Computed values

SiH(CH3)3 on CH3-precovered Ru(0001) (5.9 CH3/nm²), 1.02 nm² cell
functional: rev-vdW-DF2
remark: an adsorbed state may be short-lived
Bader charge on the adsorbate (net): 0.04 e
adsorption-induced work function change: -0.18 eV
harmonic ν_max of the adsorbate: 3035 cm^-1

CH3CH2O/Ir(111) (methylcyclopentadienyl precoverage 1.9 nm⁻²), 1.61 nm² cell
functional: rev-vdW-DF2
Bader charge on the adsorbate (net): -0.45 e
adsorption-induced work function change: -0.12 eV
harmonic ν_max of the adsorbate: 2995 cm^-1

CHOH on CH2CHCH2-precovered Mo(321) (2.7 CH2CHCH2/nm²), 1.11 nm² cell
functional: rev-vdW-DF2
Bader charge on the adsorbate (net): -0.83 e
adsorption-induced work function change: 0.13 eV
harmonic ν_max of the adsorbate: 3118 cm^-1

CH3 adsorbed on Si-terminated CoSi2(111) precovered with 0.7 iPr-dad per nm², 1.49 nm² cell, iPr-dad: 1,4-diisopropyl-1,4-diazabutadiene
functional: rev-vdW-DF2
Bader charge on the adsorbate (net): -0.62 e
adsorption-induced work function change: -0.08 eV
harmonic ν_max of the adsorbate: 3013 cm^-1

Rh(acac)(cod) adsorbed on Rh(111) precovered with 5.1 O per nm², 1.57 nm² cell, acac: acetylacetonate, cod: 1,5-cyclooctadiene
functional: rev-vdW-DF2
Bader charge on the adsorbate (net): -0.08 e
adsorption-induced work function change: -1.50 eV
harmonic ν_max of the adsorbate: 3047 cm^-1